First-principles data

compound  symmetry  system  theory  remark  result
InP  -  interstitial P, charge +1, Cs symmetry, local vibrational mode: the 4th highest of 7 found about its light atoms, mostly of atoms other than the defect's P, in a phonon gap  r²SCAN  its lab check passed, but had no case like this  harmonic wavenumber 286 cm-1
pristine Ru(0001)  -  band of the symmetric C-H stretch of CH3 bonded to O (one mode per cell) at the reacting site before the step OMe* → O* + CH3* (earlier: OMe is adsorbed alone), 1.0 nm² surface cell  r2SCAN+rVV10  such values missed their lab check in r2SCAN+rVV10  harmonic wavenumber 3000 cm-1; anharmonic wavenumber (Morse estimate) 2869 cm-1; harmonic wavenumber with D in place of H 2144 cm-1
aminated m-HfO₂(001) carrying 3.8 μ2-NH₂ and 3.8 μ2-OH per nm²  -  band of the Mo-N stretch of NH bonded to two Hf and Mo (mixed with the skeletal bend at Hf bonded to N and five O; one mode per cell) at the reacting site after the step N-H* + MoO2Cl2 → N-MoO2Cl* + HCl, 1.1 nm² surface cell  rev-vdW-DF2  such values missed their lab check in r2SCAN+rVV10; the product may have lower forms  harmonic wavenumber 644 cm-1
pristine Al(111)  -  band of the rock of CH3 bonded to Al (2 modes per cell) at the reacting site after the step SiMe3* → SiMe2* + Me* (earlier: SiMe3(NMe2) dissociates at its bond to NMe2), 1.1 nm² surface cell  r2SCAN+rVV10  such values missed their lab check in r2SCAN+rVV10; the product may have lower forms  harmonic wavenumber (intensity-weighted mean) 650 cm-1; harmonic wavenumber with D in place of H 511 cm-1
amorphous SiO₂ with a surface OH density of 4.1 nm⁻²  -  band of the rock of CH3 bonded to Si (the 2nd highest in wavenumber of 3 such; one mode per cell) at the reacting site after the step O-H* + SiMe3(NEt2) → O-SiMe2(NEt2)* + CH4, 1.5 nm² surface cell  GGA-PBEsol  such values missed their lab check in r2SCAN+rVV10; one small patch, and a learned potential made the glass; the product may have lower forms  harmonic wavenumber 718 cm-1
GaAs  -  substitutional Si on the Ga site complexed with substitutional O on the As site, charge +2, Cs symmetry, local vibrational mode: the 2nd highest of 4  HSE06 at r2SCAN's lattice  -  harmonic wavenumber (64-site cell, one k-point) 411 cm-1
β-Si₃N₄(0001) with NH₂ and NH coverages of 6.0 and 6.0 nm⁻²  -  band of the antisymmetric C-H stretch of CH3 bonded to N (one mode per cell) at the reacting site after the step N-Hf(NH2)(NEtMe)2* + NH3 → N-Hf(NH2)2(NEtMe)* + HNEtMe (earlier: Hf(NEtMe)4 binds at N-H and loses NEtMe as HNEtMe, then NH3 replaces the grafted group's NEtMe with NH2, releasing HNEtMe), 1.5 nm² surface cell  GGA-PBEsol  such values missed their lab check in r2SCAN+rVV10; the product may have lower forms  harmonic wavenumber 3002 cm-1
α-Al₂O₃(0001) (hydroxylated, bridging OH: 15.3 nm⁻²)  -  band of the bend of OH bonded to two Al (mixed with the bend of OH bonded to two Al and Ru; the lower in wavenumber of 2 such; one mode per cell) at the reacting site after the step O-H* + RuCp2 → O-Ru(C5H5)* + CpH, 1.4 nm² surface cell  GGA-PBEsol  such values missed their lab check in r2SCAN+rVV10; the product may have lower forms; less sure, as it couples to atoms that were held  harmonic wavenumber 620 cm-1
monoclinic ZrO₂  P2₁/c, #14  substitutional Si on the Zr site complexed with substitutional N on the O site, charge -1, at a 4-fold site of O, C1 symmetry, local vibrational mode: the highest of 3, mainly a stretch of O-Si  HSE06 at r2SCAN's lattice  its lab check passed, but had no case like this  harmonic wavenumber 876 cm-1
h-BN  -  substitutional C on the N site complexed with substitutional C on the B site, at the measured lattice, charge 0, C2v symmetry, local vibrational mode: the only one, shared by the defect's C and C  r²SCAN  may lie within the host's longitudinal optical band  harmonic wavenumber 1587 cm-1
pristine Ir(111)  -  loss peak (mostly the umbrella of CH3 bonded to N) in the infrared difference spectrum (after less before, reacting groups only, field normal to the surface, 20 cm-1 line width) of the step SiMe3* → SiMe2* + Me* (earlier: SiMe3(NMe2) dissociates at its bond to NMe2), 1.0 nm² surface cell  r2SCAN+rVV10  such values missed their lab check in r2SCAN+rVV10; the product may have lower forms  harmonic wavenumber 1440 cm-1
α-quartz GeO2  P3121  N on O's site next to interstitial H, charge +1, C1 symmetry, local vibrational mode: the 2nd highest of 3, a bend or wag of H across its bond to N  HSE06 at r2SCAN's lattice  -  harmonic wavenumber 1174 cm-1